DFT results

r2SCAN meta-GGA run on tetragonal Np₂Pd₂In (P4/mbm, No. 127) finished: maximum local magnetic moment = 3.67 μB, magnetization = 0.00 T, Fermi-level spin polarization magnitude = 0.0 %, energy advantage of parallel spin alignment over the best alternative arrangement = -26 meV per magnetic atom